Computed values

With r²SCAN+D3(BJ), we obtain for V2NbMoS8 (Imm2) an electronic DOS in a window of about ±0.4 eV centered on the Fermi energy of 0.330 states/eV per atom, a near-EF spin polarization of -0.37 % and a largest on-site spin moment of 1.088 μ_B.
With DFT-HSE06, we obtain for C5Ta2Ti4 (#12) an electronic DOS in a window of about ±0.4 eV centered on the Fermi energy of 0.249 states/eV per atom.
With DFT-PBEsol, we obtain for Cs_Ba (next to 12 Ag and 6 Au) in Ag5Au5Ba2 (#47) (25% Cs-doped) an electronic DOS in a window of about ±0.4 eV centered on the Fermi energy of 0.369 states/eV per atom.
With DFT-r2SCAN, we obtain for Hg_Zn (9-fold site) in Al7Y3Zn4 (#12) (substitution level 1/12) an electronic DOS in a window of about ±0.4 eV centered on the Fermi energy of 0.340 states/eV per atom.
With optPBE-vdW, we obtain for a neutral N vacancy (next to 4 Nb and 2 Ti) in Ti2NbCN2 (I4mm) (54-atom cell) an electronic DOS in a window of about ±0.4 eV centered on the Fermi energy of 0.375 states/eV per atom.
With HSEsol+SOC, we obtain for Ca2LaYIr2Zn2 (C2) an electronic DOS in a window of about ±0.4 eV centered on the Fermi energy of 0.519 states/eV per atom.
Calculations on La2PdSi3 (#191) with DFT-HSE06 yield an electronic DOS in a window of about ±0.4 eV centered on the Fermi energy of 0.345 states/eV per atom.
Calculations on a neutral Mg-on-Ni antisite in MgTiNi (P4/nmm) (24-atom cell) with DFT-PBEsol yield an electronic DOS in a window of about ±0.4 eV centered on the Fermi energy of 0.736 states/eV per atom.
Calculations on a neutral Ca interstitial in CaCuSn (P31m) (27-atom cell) with DFT-PBEsol yield an electronic DOS in a window of about ±0.4 eV centered on the Fermi energy of 0.446 states/eV per atom.
Calculations on AlCTi2 (#166) with DFT-HSE06 yield an electronic DOS in a window of about ±0.4 eV centered on the Fermi energy of 0.275 states/eV per atom.
Calculations on Mg2SnTi (#123) with r²SCAN+SOC yield an electronic DOS in a window of about ±0.4 eV centered on the Fermi energy of 0.590 states/eV per atom.
Calculations on C3MoY3 (#63) with MN15-L yield an electronic DOS in a window of about ±0.4 eV centered on the Fermi energy of 0.416 states/eV per atom.